Q: What does r²SCAN give for Ar at the Σ3 (110) twist grain boundary in bcc Mo (substituting on the most compressed Mo site, one solute atom per 0.84 nm²) (remark: this method missed its lab check)?
A: The solute segregation energy, referenced to a substitutional site in bulk Mo (negative values favour segregation) is 0.22 eV.

Q: What does r²SCAN give for copper at the coincidence-lattice interface between Mo(110) and the Si-terminated (111) face of cubic 3C-SiC (solute coverage 1 atom per 0.84 nm², 6:5 coincidence cell, 19.5° rotation, SiC strained 2.3% and 0.2%) (remark: not checked against measurements; an idealized interface, with no sites tried inside the SiC)?
A: The minimum segregation energy over all sites, relative to a substitutional site in bulk Mo (negative if bound) is -0.48 eV.